compound & space group & lab value & functional & result \\
\hline
ErNiAl2 & Cmcm, no. 63 & - & r²SCAN & product of resistivity and electron mean free path along the least favourable axis 25.8 ×10⁻¹⁶ Ω m² \\
orthorhombic KMgCl3 & - & density 2.34 g/cm³ (orthorhombic perovskite, single crystal, direct density measurement) & r²SCAN & modulus of rigidity (G) 17.6 GPa; Young's modulus E 45.3 GPa; Poisson's ratio ν 0.29; volumetric mass density 2.34 g/cm3; bulk modulus of elasticity 35.1 GPa; universal anisotropy index (5G_V/G_R + K_V/K_R − 6) 0.13 \\